Calculated properties

Within harmonic transition-state theory on RPBE//rev-vdW-DF2, splitting of chemisorbed SiCl<sub>2</sub>I into adsorbed SiCl<sub>2</sub> and an iodine adatom on Si-terminated MoSi<sub>2</sub>(112) with the tetragonal structure is found to have a base-10 logarithm of the forward reaction rate constant in s⁻¹ at 200 °C of 7.3, a base-10 logarithm of the forward reaction rate constant in s⁻¹ at 300 °C of 8.2, a base-10 logarithm of the forward reaction rate constant in s⁻¹ at 400 °C of 8.8 and a log10 of the site-normalized backward rate constant in s⁻¹ at unit coverages, 300 °C of 5.9.